Calculated properties

r2SCAN predicts that a (110) slab of Al1 Ni1 Pd1 Rh1 (F$\bar{4}$3m) (4.2 Å thick layer) (remark: doubtful: it includes the strain energy of another functional's geometry) has a surface energy of 1.83 J/m2.